According to r2SCAN meta-GGA, vacancy-mediated aluminum diffusion in cubic NiSi2 in Fm-3m (on Si's site, paired with a vacancy of Si) (remark: not checked against measurements; an upper bound; activation energies built on it missed their lab check) has an activation energy for migration in three dimensions of 1.42 eV and a highest saddle-point energy for solute jumps, relative to the most stable solute–vacancy pair of 1.20 eV.
At the HSE06 hybrid DFT level, a lithium-on-molybdenum substitution (Li_Mo) in α-MoTe2 shows an E_ZPL (electron capture, initial charge 0) of 0.89 eV, an E_rel (e⁻ capture at q = 0) of 0.10 eV, a mean energy of the phonons coupled to electron capture by a center of charge 0 of 18 meV, a lower limit of the Huang-Rhys parameter for electron capture at q = 0 of 5.7, a classical barrier height Eb for radiationless electron capture at defect charge 0 of 1.52 eV and a PL band maximum ħω_max for radiative capture of a CBM electron in charge state 0 of 0.79 eV.
According to HSE06 on r²SCAN geometries, an O atom (bonded to 2 Ga and 1 Zn; 3.28 Å from the defect) at an O vacancy holding one H (charge +1; as H on metal; the missing O was bonded to 1 Ga and 3 Zn; nearest metals Zn at 1.7 Å, Zn at 2.0 Å, Ga at 2.1 Å, Zn at 2.9 Å and Ga at 3.4 Å) in amorphous Ga-Zn oxide (Ga:Zn = 1:1) (remark: such values missed their lab check; a learned potential made the glass; the sign means little, as η is near 1) has an electric quadrupole coupling constant C_Q of the O-17 nucleus of 4.76 MHz.
According to PBEsol ΔSCF on r²SCAN+rVV10 geometries, a C atom (bonded to 2 H, O and C; one of 3 alike) of intact adsorbed (3-aminopropyl)triethoxysilane on Al2O3 (amorphous, 7.2 surface OH per nm²) (coverage 0.45 per nm²) (remark: its lab check passed, but had no case like this; one small patch, and a learned potential made the glass; the surface is metastable, as it has a lower form) has a C 1s core ionization energy (relative to the vacuum level of the surface with no adsorbate, calibrated using one experimental peak) of 291.73 eV.
According to LDA on r²SCAN+rVV10 geometries, a short-circuited SrNbO3(001)/wurtzite GaN(0001)/SrNbO3(001) capacitor with NbO2-terminated electrodes (8 cation planes thick, cubic perovskite SrNbO3 strained to fit the film, single domain) (remark: the same calculation in HSE06 missed its lab check; an interface reacted; sensitive to the k-mesh; in GaN, electron barriers came out too high and hole barriers too low) has an n-type Schottky barrier with polarisation pointing away from the interface of 0.64 eV, an electron SBH at the interface on the head side of the polarization vector of 0.85 eV, a hole SBH at the interface on the tail side of the polarization vector of 1.33 eV and a hole barrier height for polarization directed toward the interface of 1.12 eV.
According to rev-vdW-DF2, an ordered monolayer of the amine C10H6F17N (R-NH2 → RNH2*, R = 1H,1H,2H,2H-perfluorodecyl) on bare Ru(0001) (3.17 molecules per nm², 2 per cell) (remark: not checked against measurements) has a ΔE_rxn per molecule (vs uncoated surface + gas, negative if favourable) of -1.84 eV, a grafting energy per unit area from the vapour onto the ungrafted surface (negative = favourable) of -5.9 eV/nm² and a work function Φ of the uncoated substrate of 5.35 eV.
According to PBEsol on r²SCAN geometries, Be on Si's site in Ni3Si in Pm-3m (rich limits set by the pure elements or spontaneous vacancies, ignoring other compounds) (remark: not checked against measurements) has a solution energy of Be under Ni-rich conditions, relative to bulk Be of -0.71 eV and a solution energy of Be under Si-rich conditions, relative to bulk Be of 1.41 eV.
According to RPBE on r²SCAN geometries, a lattice Si atom given an initial recoil energy in hexagonal SiC in P63mc (4H polytype, on one of the polytype's inequivalent sites, bonded to 4 C, 192-atom cell at 0 K, kicked along [1 -0.61 -0.39 0.7], 33° from pointing at a bonded neighbour, on a line that passes 0.7 Å from the Si atom 3.0 Å ahead, one trajectory after a recoil of 81 eV) (remark: not checked against measurements) has a stored energy E_stored of the displacement damage after structural relaxation of 5.99 eV.
According to ωB97M-V/SMD//B3LYP-D4, the second transition state in the aqueous cleavage of the Si-O bond of Si(OH)3-OGe(OH)3 (a cluster model of SiGe's oxide) by H2PO4⁻ (3 further explicit waters, etchant at 1 mol/L, associative path; at this point: Si-O breaks and 2 H transfers) has a Si–O(leaving group) Wiberg bond index of 0.42, an IAO-derived charge of the silicon center of 1.87 e and a partial charge on the leaving oxygen from intrinsic atomic orbital analysis of -0.89 e.
According to LAK with a full core hole on r²SCAN geometries, an O atom (of a hydroxyl; neighbours Ga at 1.87 Å (which has 4 O), Ga at 1.96 Å (6 O); H at 0.976 Å; 0.98 Å from the defect) at interstitial H (charge +1; as a hydroxyl; nearest metals Ga at 2.4 Å, Ga at 2.5 Å, In at 3.0 Å, Ga at 3.2 Å and Ga at 3.3 Å) in amorphous In-Ga oxide (In:Ga = 1:2) (1 eV broadening, energy scale calibrated to ZnO's measured peak) (remark: not checked against measurements; a learned potential made the glass; includes a lasting rearrangement of the glass) has an O K-edge XAS cross section at the maximum of the sole peak of 1.75 Mb.
At the RPBE on rescaled r²SCAN geometries level, He trapped at a vacancy of Rh in RhAl in Pm-3m (He next to 8 Al and 6 Rh) (remark: not checked against measurements) shows a ZPE-uncorrected E_bind(He_i–vacancy) with attraction taken as positive of 3.81 eV and an Eb(He–vacancy) for interstitial He (positive = bound, incl. r²SCAN ZPE) of 3.83 eV.
According to optB88-vdW//rev-vdW-DF2, SiCl3CH3(ads) → SiCl2CH3(ads) + Cl(ads) on the Co(0001) surface (remark: the same calculation in rev-vdW-DF2 missed its lab check; further bonds break past the saddle) has a transition-state energy relative to the adsorbed reactant of 0.61 eV and a transition-state energy relative to the gas-phase reactant of 0.03 eV.
According to harmonic transition-state theory on r²SCAN+rVV10//rev-vdW-DF2, the reaction Ti(N(CH3)2)2Cl2* → Ti(N(CH3)2)2Cl* + Cl* on Al-terminated Al3Ti(110) precovered with 7.1 CH3 per nm² (1.4 nm² cell) (remark: the same calculation in rev-vdW-DF2 missed its lab check on clean surfaces' barriers; the layer has a lower arrangement that the search missed; the layer rearranges into a higher form than its reference, and a lower one may exist; the search may have missed a lower arrangement of the layer; the layer is metastable; any barrier to entering the layer is left out; only an estimate, as no saddle converged; may be too fast, as any rise to the separated fragments isn't counted) has a log10(sr) at 300 °C, with sr the reactive sticking coefficient without blocking by the layer of -7.5.
At the r²SCAN ΔSCF on r²SCAN+rVV10 geometries level, an O atom (in C7H9MgO3; bonded to C and O; one of 2 alike) of the adsorbed product of the step O-Mg(EtCp)* + O3 → O-Mg(EtCpO3)* (earlier: Mg(EtCp)2 binds at O-H and loses EtCp as EtCpH) on α-cristobalite SiO2(101) with 4.9 single silanols per nm² (coverage 0.61 per nm²) (remark: its lab check passed, but had no case like this; the product may have lower forms; less sure, as electrons probably drifted into a level that the hole pulls down) shows an O 1s core ionization energy (relative to the vacuum level of the surface with no adsorbate, calibrated using one experimental peak) of 538.02 eV, a ΔEB(O 1s) relative to the substrate line of 0.04 eV and a core-hole screening contribution to the O 1s BE shift relative to the substrate signal of -0.48 eV.
According to rev-vdW-DF2, O absorbed interstitially below the stepped Rh(211) surface (the most weakly bound atom of an adsorbed layer of 5.6 O atoms/nm² (4 per cell), with the others left on the surface, most stable site 2.15 to 4.3 Å deep) has a largest shift in a host atom's position caused by all oxygen atoms in the cell of 0.40 Å and a host-lattice strain energy per cell due to all O atoms of 2.39 eV.
According to DFT (PBEsol), the band of the symmetric Ru-O stretch of O bonded to Ir and Ru (one mode per cell) at the reacting site after the step RuO4 → RuO3* + O* on clean Ir(111) (1.0 nm² cell) (remark: not checked against measurements; the product may have lower forms) has an IR band intensity per simulation cell (electric field along the surface normal) of 1.6 km/mol.
According to HSE06 hybrid DFT, Ga on Zr's site in monoclinic ZrO2 in P21/c (net spin 2 μB at charge +1 and 1 μB at charge 0, in a metastable form at charge 0) (remark: the same atoms are lower as another defect; the host also self-traps holes; such energies were too low in their lab check) has a vertical optical transition energy for hole ionization at q = +1 of 2.04 eV.
At the HSE06 + one-dimensional multiphonon theory level, the magnesium-vacancy pair (Mg_Ga–V_Ga) in monoclinic Ga2O3 (on the Ga site with 4 O neighbours at a mean 1.84 Å and the Ga site with 6 O neighbours at a mean 2.00 Å, net spin 1 μB at charge +1 and 2 μB at charge 0, in a metastable form at charge +1 and 0) (remark: the same atoms are lower as another defect; may be a broken-symmetry spin state; one charge is never the lowest (negative U); the pair isn't bound at some charges; the carrier changes its orbital on the way; the host also self-traps holes; from an extrapolated curve; such values missed their lab check badly, and real capture can be far faster) shows a σp (direct multiphonon, 300 K, q = 0) of 4.3e-15 cm², a σp (direct multiphonon, 150 K, q = 0) of 6.9e-15 cm², a σp (direct multiphonon, 450 K, q = 0) of 3.1e-15 cm², a hole capture coefficient Cp at 300 K by direct multiphonon capture, initial charge state 0 of 2.6e-08 cm³/s and an Ea(σp) near 300 K, q = 0 before capture of -0.02 eV.
At the HISS level, an O vacancy with 2 N in place of 2 O beside it near the interface of amorphous HfO2 on monolayer WSe2 (2.0 Å into the amorphous HfO2 from interface 1) (remark: one site in one model; the defect moves or rebonds away from this site; includes a wider rearrangement of the stack; a lower structure may be missing; not checked against measurements) shows a passivation reaction energy (negative if exothermic) exchanging atoms with N2 molecules and O2 molecules (Fermi level at mid-gap of monolayer WSe2) of 7.78 eV.
At the PBE0-D3(BJ)//ωB97X-D3(BJ) level, the bimolecular gas-phase insertion step SiF2 + MoBr4 → Mo(SiBrF2)Br3 (remark: the same calculation in ωB97M-V missed its lab check on activation energies; a lower saddle may exist) shows an enthalpy change from the isolated reactants to the transition state of step 2 of 2 on the S = 1 surface at 298 K of -82.3 kJ mol⁻¹.
According to transition-state theory on r²SCAN+rVV10, the reaction Si-O + H2 → Si-H + H-O of one molecule with one Si-O bond in ZrSiO4 in the amorphous state (at one 1.61 Å bond picked for a low transition state, with the attacked Si bonded to 4 O, and the leaving O to 1 Si and 1 Zr at an angle of 126° to the bond) (remark: not checked against measurements; a learned potential made the glass; other bonds change too; may be several orders of magnitude too high; the search is unsure in glasses with a metal; rough, as the saddle's unstable mode wasn't resolved; the attacked bond doesn't fully break; no tunnelling or back reaction) has a lg k at 25 °C (rate constant k in s⁻¹, reactant molecule already beside the bond) of -13.2 and a lg r at 25 °C (reaction frequency r per bond in s⁻¹, gas uptake equilibrated at 1 bar) of -18.7.
At the LAK ΔSCF on r²SCAN geometries level, an O atom (bonded to 2 Zr at 2.02 to 2.20 Å and 1 W at 2.09 Å; 2.4 Å from the defect's centre; 1.8 Å into the orthorhombic Hf0.5Zr0.5O2 from the electrode's outer plane that the polarization points towards) at F on O's site (2.4 Å into the orthorhombic Hf0.5Zr0.5O2 from the electrode's outer plane that the polarization points towards) in a stack of orthorhombic Hf0.5Zr0.5O2 between W(001) electrodes with 6.0 more O per nm² (remark: atoms' shifts narrowly missed their lab check; one small model of the interface; the stack has a lower, rebuilt form; the shift's zero is unsure by a few tenths of an eV) shows an O 1s core-level shift from the average 3–5.5 Å-from-metal line of undefected orthorhombic Hf0.5Zr0.5O2 of -0.44 eV.
According to r²SCAN+rVV10, Hf0.5Zr0.5O2, tetragonal, S.G. P42/nmc, cation sites 6.25% Mg and 12.5% Ta (stress-free, one quasi-random Hf13Zr13Ta4Mg2O64 cell) (remark: the tetragonal cell is distorted, and is tetragonal only on average) has a CN_eff(Ta) of 6.2, a mean bond length around Ta of 2.021 Å, a CN_eff(Hf) of 6.3, a mean bond length around Hf of 2.118 Å, a CN_eff(Zr) of 6.7 and a mean bond length around Zr of 2.148 Å.
According to HSE06 ΔSCF on r²SCAN+rVV10 geometries, a surface Hf atom (bonded to 5 O, and to Cl of the adsorbate; 1.7 Å below the adsorbate-free surface's top heavy atom) beside reacted HCl (split into Cl (on Hf) and H (on O)) on clean amorphous HfO2 (coverage 0.84 per nm²) (remark: its lab check passed, but had no case like this; one small patch, and a learned potential made the glass; its calibration, in a metal, may not carry over; other products may be lower; less sure for a transition metal in a compound) has a Hf 4f7/2 core ionization energy (relative to the vacuum level of the surface with no adsorbate, calibrated using one experimental peak) of 22.09 eV.
According to r²SCAN+rVV10 on rev-vdW-DF2 geometries, an ordered monolayer of the thiol C11H25NS (R-SH → RS* + H*, R = 11-aminoundecyl, H* on a surface anion) on bare wurtzite ZnO(10-10) (2.98 molecules per nm², 1 per cell) (remark: not checked against measurements) has a ΔE_rxn per molecule (vs uncoated surface + gas, negative if favourable) of -3.04 eV.
According to CCSD(T)//ωB97X-D3(BJ), the gas-phase dissociation Fe(acac) → Fe + acac (acac: acetylacetonato) (remark: not checked against measurements; a ground state's spin is unsure) has a dissociation energy at 0 K of 3.57 eV.
At the r²SCAN+rVV10 level, antipolar orthorhombic (Pbca) ZrO2 with Ti on 12.5% of the cation sites (clamped to the polar phase's (001) plane at +2% biaxial strain, in its own lowest orientation, one quasi-random Zr28Ti4O64 cell) (remark: not checked against measurements) shows a smallest pseudocubic lattice constant of 4.904 Å, an intermediate edge length of the pseudocubic cell of 5.117 Å and a longest edge of the pseudocubic cell of 5.365 Å.
According to ωB97M-V//ωB97X-D3(BJ), the gas-phase ligand-exchange reaction In(CH3)3 + SiCl(CH3)3 → In(CH3)2Cl + Si(CH3)4 (remark: not checked against measurements) has a H(products) − H(reactants) at 298 K of -48.7 kJ mol⁻¹, a reaction free energy ΔG at 100 °C and 1 bar of -40.1 kJ mol⁻¹, a reaction free energy ΔG at 200 °C and 1 bar of -38.1 kJ mol⁻¹, a reaction free energy ΔG at 300 °C and 1 bar of -36.1 kJ mol⁻¹ and a reaction free energy ΔG at 400 °C and 1 bar of -34.2 kJ mol⁻¹.
According to r²SCAN ΔSCF on r²SCAN+rVV10 geometries, a Cr atom (bonded to 6 C) of intact adsorbed Cr(CO)6 on bare NiSi(010), in the setting Pnma, whose b is the shortest axis (coverage 0.89 per nm²) (remark: not checked against measurements; the thin slab distorts; the surface is metastable, as it has a lower form; at best metastable, as a reacted form is lower; less sure for a transition metal in a compound) has a Cr 2p3/2 BE shift from Cr with 6 bonded C neighbors in Cr(CO)6 vapor (WF of the adsorbate-free surface added) of -2.51 eV, a Cr 2p3/2 binding-energy shift excluding final-state relaxation, with the pre-adsorption surface work function added (reference: Cr bonded to 6 C in gas-phase Cr(CO)6) of -0.32 eV and a final-state (FS) term of the Cr 2p3/2 CLS (ref. Cr bound to 6 C in Cr(CO)6 gas, adsorbate-free surface WF added) of -2.19 eV.
At the r²SCAN+rVV10 level, an O atom (in H3OSi; bonded to H and Si) of reacted SiH3(OH) (split into H3OSi (on Cu) and H (on Cu)) on bare Cu(111) (coverage 1.14 per nm²) (remark: other products may be lower) shows a r(O-H) of 0.96 Å, a r(O-Si) of 1.65 Å and a height z (z = 0 at the top heavy atom of the adsorbate-free surface) of 3.0 Å.
According to RPBE//rev-vdW-DF2, HCOOH* dissociation to CHOH* + O* on I/Mo(321) with 5.4 I atoms/nm² (1.11 nm² cell) (remark: the layer rearranges into a higher form than its reference, and a lower one may exist; the reactant is unbound in this method, so this means little) has a transition-state energy relative to the adsorbed reactant of 0.25 eV.
At the r2SCAN meta-GGA level, the silicon-hydrogen pair (Si_Ge–H_i) in tetragonal GeO2 (charge +1, Cs symmetry, atom: the defect's H, with 1 O as neighbours) shows an Einstein frequency along the stiffest axis (all other atoms fixed) of 3235 cm-1, a single-atom vibrational frequency along the axis of intermediate stiffness with all other atoms frozen of 1234 cm-1 and a single-atom vibrational frequency in the softest direction with all other atoms frozen of 912 cm-1.